DFT-r2SCAN gives the strontium copper germanide SrCu₃Ge₂ [P6₃/mmc] a lattice parameter a of 4.119 angstrom and a c-axis lattice parameter of 14.46 angstrom.
PET-MAD-S 1.6 (machine-learned potential) predicts that Sc₄Sb₂PS [Cmmm] has a vt (polycrystal) of 3.319 km/s and a θD from the mean sound velocity of 389.7 K.